Calculated properties

compound, space group, system, method, remark, result
CuAgZnSiS₄, Pc, -, r2SCAN, -, electron effective mass m* 0.24 m_e
FePd₃, P6₃/mmc, -, PBEsol+DMFT, -, largest screened d-shell local moment in the paramagnetic phase 3.019 Bohr magnetons; instantaneous d-shell moment (maximum over sites) 3.121 Bohr magnetons
Zr₂GaC, R3m, "(11-20) surface plane, 9.9 Å film", HISS, doubtful: it includes the strain energy of another functional's geometry, γ_surf 2.10 J/m^2
TaTi₂SnSe₈, P3m1, "Vac_Se[0] (site 5 of 8), 36-atom cell", r²SCAN+D3(BJ), -, mean outward displacement of first-shell atoms from the defect site 0.383 Å; greatest distance moved by any host atom 0.426 Å
RbAgZnS₂, Cmme, "S_Ag[0], 40-atom cell, from the pure elements", optB88-vdW, doubtful: it includes the strain energy of another functional's geometry, energy of formation 0.66 eV
TaPt₈, I4/mmm, "(110) surface plane, 11.8 Å film", HSE06, doubtful: it includes the strain energy of another functional's geometry, γ_surf 1.85 J/m^2
HfGeSi₂O₈, Cmm2, "(100) surface plane, 9.2 Å film", HISS, doubtful: it includes the strain energy of another functional's geometry, γ_surf 1.25 J/m^2
Sc4Ir3Ag, R-3m, -, PET-OMat-S (machine-learned potential), -, heat of formation -0.85 eV/atom
AlB₃N₄, P-43m, "Vac_Al[0], 64-atom cell", r²SCAN+rVV10, -, net spin magnetic moment per cell 3 Bohr magnetons; largest on-site spin moment 0.496 Bohr magnetons
GaAl₂N₃, Cc, "(010) surface plane, 9.4 Å film", PBEsol, -, ionisation energy 5.82 eV
Pt₄SSe₄Te₃, Pm, "Pt_Se[0] (site 1 of 4), 24-atom cell, from the pure elements", HSE06, doubtful: it includes the strain energy of another functional's geometry, energy of formation 0.99 eV
Sn₂InSbTe₅, P2₁, -, HSE06, "doubtful: the k-points may have missed a band edge, or a crossing of bands", calculated electronic band gap 1.16 eV